Ga2S3 [I4_1/amd, No. 141], (1 1 0) face | r2SCAN meta-GGA (remark: perhaps lowered by a distortion) | surface energy γ 0.26 J/m^2
O6PbSn2 [P4_2/mnm, No. 136], (1 1 0) face | r2SCAN meta-GGA | surface energy γ 1.17 J/m^2
OPb [I4_1/a, No. 88], (1 1 2) face | r2SCAN meta-GGA | surface energy γ 0.26 J/m^2
N2ThTi [Pnma, No. 62], (0 1 1) face | r2SCAN meta-GGA | surface energy γ 1.84 J/m^2